Formula, Space group, Functional, Result
AgCu₂HS₂O₁₀, C2/m, r2SCAN shifted to the HSE06 gap, n(589 nm) at 18° from the a axis 2.54; n(589 nm) at 11° from c 2.41; refractive index at 589 nm for light polarized along b 3.13
Sr₃SnN, C2/m, r2SCAN+rVV10 shifted to the HSE06 gap, n(589 nm) at 42° from the a axis 2.45; refractive index at 589 nm for light polarized along b 3.68; n(589 nm) at 27° from c 4.23
Rb₃Ac₃PuO₈, R3̄m, r2SCAN shifted to the HSE06 gap, refractive index at 589 nm (E ⊥ c) 1.84; c-axis refractive index at 589 nm 1.73
CaPaMo₂O₈, I4̄, r2SCAN+U shifted to the HSE06 gap, refractive index at 589 nm (E ⊥ c) 3.03; c-axis refractive index at 589 nm 3.13
C₈H₃₄Co₄N₄O₁₈P₆, P1̄, r2SCAN+rVV10 shifted to the HSE06 gap, "n(589 nm) at 49° from the a axis 1.55; n(589 nm) at 33° from c 1.55; n (λ = 589 nm, E at 31° to b) 1.56"
CaIn₂ZrO₆, R3, r2SCAN shifted to the HSE06 gap, refractive index at 589 nm (E ⊥ c) 2.03; c-axis refractive index at 589 nm 1.98
Ba8RhAs3Cl4, R-3m, r2SCAN+rVV10 shifted to the HSE06 gap, refractive index at 589 nm (E ⊥ c) 3.82; c-axis refractive index at 589 nm 3.27
HgCd₂O₂Cl₂, C2/m, r2SCAN shifted to the HSE06 gap, "refractive index at 589 nm for light polarized along b 1.99; refractive index (589 nm, nearly ⊥ ab plane) 2.00; n(589 nm) at 9° from the a axis 2.13"
PtSiS, Pca2₁, r2SCAN shifted to the HSE06 gap, RI at 589 nm (along a) 4.23; refractive index at 589 nm for light polarized along b 4.26; c-axis refractive index at 589 nm 4.21
Tl₂CdGeSe₄, I4̄2m, r2SCAN+rVV10 shifted to the HSE06 gap, refractive index at 589 nm (E ⊥ c) 3.56; c-axis refractive index at 589 nm 3.41
RbCeNiSe₃, Cmcm, r2SCAN+rVV10 shifted to the HSE06 gap, RI at 589 nm (along a) 2.85; refractive index at 589 nm for light polarized along b 2.53; c-axis refractive index at 589 nm 2.53
Li₂CeMnS₄, Imma, r2SCAN shifted to the HSE06 gap, RI at 589 nm (along a) 2.80; refractive index at 589 nm for light polarized along b 2.48; c-axis refractive index at 589 nm 3.20